Computed values

[DFT-HSE06] C₂₀H₂₀Cl₂N₂O₄ (space group No. 2): calculated smallest direct gap = 2.65 eV, calculated band gap including spin-orbit coupling = 2.65 eV
[r2SCAN+U] Zn2NpO2(PO4)2 (space group C2/m): calculated smallest direct gap = 2.04 eV, calculated band gap including spin-orbit coupling = 1.66 eV
[DFT-HSE06] ThCdAsN (space group No. 166): calculated smallest direct gap = 1.25 eV, calculated band gap including spin-orbit coupling = 0.96 eV, calculated spin-orbit-corrected direct band-gap energy = 1.14 eV
[DFT-HSE06] Mg₂SnBr₆ (space group No. 162): calculated smallest direct gap = 3.61 eV, calculated band gap including spin-orbit coupling = 3.55 eV, calculated spin-orbit-corrected direct band-gap energy = 3.55 eV
[DFT-HSE06] Pm₂GeI₂ (space group No. 164) (remark: 4f levels left out): calculated smallest direct gap = 0.72 eV
[DFT-HSE06] C₂H₈CdN₄O₈Re₂S₂ (space group No. 2): calculated smallest direct gap = 4.03 eV, calculated band gap including spin-orbit coupling = 4.00 eV, calculated spin-orbit-corrected direct band-gap energy = 4.00 eV
[DFT-HSE06] K₃LiMo₂O₈ (space group No. 164): calculated smallest direct gap = 6.01 eV, calculated band gap including spin-orbit coupling = 5.94 eV
[DFT-HSE06] Li₃Pm₂YTe₆ (space group No. 12) (remark: 4f levels left out): calculated smallest direct gap = 2.10 eV, calculated band gap including spin-orbit coupling = 1.16 eV, calculated spin-orbit-corrected direct band-gap energy = 2.02 eV
[GW (G₀W₀@r2SCAN)] beta-sodium hydrogen sulfate: calculated smallest direct gap = 9.82 eV, spectral weight of the quasiparticle peak at the VBM = 0.82, quasiparticle renormalization factor Z at the CBM = 0.88
[DFT-HSE06] GaVO₃ (space group No. 11): calculated smallest direct gap = 3.43 eV
[DFT-HSE06] Rb2KInF6 (space group P21/c): calculated smallest direct gap = 7.83 eV, calculated band gap including spin-orbit coupling = 7.66 eV
[DFT-r2SCAN] MnTa₄Se₈ (space group No. 216): calculated smallest direct gap = 0.46 eV, calculated band gap including spin-orbit coupling = 0.45 eV
[DFT-HSE06] uranium oxyselenide (space group No. 129): calculated smallest direct gap = 0.71 eV
[DFT-HSE06] Cs₃Hg₂CdF₉ (space group No. 164): calculated smallest direct gap = 3.58 eV, calculated band gap including spin-orbit coupling = 3.10 eV, calculated spin-orbit-corrected direct band-gap energy = 3.47 eV
[DFT-HSE06] Li₃YU₂Te₆ (space group No. 12): calculated smallest direct gap = 0.97 eV
[DFT-HSE06] CsMgCl₃·6H₂O (space group No. 15): calculated smallest direct gap = 6.40 eV, calculated band gap including spin-orbit coupling = 6.36 eV